Simulation summary

| Compound | Space group | System | Theory | Remark | Result |
|---|---|---|---|---|---|
| N dangling bond (backed by two Si) with added H near the interface of Si3N4 on the polar faces of GaN | - | 2.7 Å into the amorphous Si3N4 from interface 1, the Ga face, (0001), of GaN against Si3N4 | r2SCAN meta-GGA | one site in one model; the carrier is trapped on other atoms nearby; a lower structure may be missing; a form with H as a separate proton is probably lower; not checked against measurements | H binding energy at fixed charge state q = 0 (free-atom reference, positive = bound) 4.71 eV; binding energy relative to an isolated H atom (positive if bound) with the Fermi level at the valence band maximum of GaN 4.71 eV |
| amorphous indium zinc oxide with an atomic In:Zn ratio of 5:1 | - | O atom (bonded to 4 In; 3.48 Å from the defect) at interstitial H (charge -1; as a hydroxyl; nearest metals In at 2.6 Å, In at 2.8 Å, In at 2.8 Å, In at 2.8 Å and In at 2.8 Å) | r2SCAN meta-GGA | such values missed their lab check; a learned potential made the glass; it may ionize in a larger cell; metals trap two of the electrons, and in HSE06 such forms are almost never as stable as charge +1; includes a lasting rearrangement of the glass; the sign means little, as η is near 1 | ¹⁷O quadrupolar coupling constant C_Q -1.91 MHz; quadrupole asymmetry parameter η 0.94 |
| Al3Sc (scandium trialuminide) | #221 | substitutional calcium impurity at the scandium site, rich limits set by the pure elements or spontaneous vacancies, ignoring other compounds | r2SCAN meta-GGA | not checked against measurements | dissolution energy of Ca from bulk Ca (Al-rich) -0.51 eV; dissolution energy of Ca from bulk Ca (Sc-rich) 1.46 eV |
| (0001) face of beta-Si3N4 carrying 6.0 NH2 and 6.0 NH groups per square nanometer | - | etch step (*N)SiF3 + COF2(g) → *N(COF) + SiF4(g) (COF2 breaking the last Si-N back bond; once the site has reacted with 2 HF; the site also has a dative bond), 1.50 nm² cell | HSE06-D3(BJ)//r2SCAN+rVV10 with a ωB97M-V cluster correction | r2SCAN+rVV10 missed its lab check on barriers; a higher saddle may lie on the way; a lower path may exist; other bonds change too; the by-product is still bonded; the reference surface relaxed to a lower form; the saddle covers only a later part of the step; the saddle covers only part of the step | reverse barrier from the adsorbed products 3.31 eV |